compound  space group  functional  density of states within about 0.4 eV of the Fermi energy [states/eV per atom]  near-E$_{F}$ spin polarization [%]  isotropic shear modulus μ (Hill approximation) [GPa]  VRH Young's modulus [GPa]  stiffness matrix element C11 [GPa]  stiffness matrix element C12 [GPa]
MnCo$_{2}$Ge  I4/mmm  r²SCAN  0.373  59.03  107.6  276.0  378.9  90.17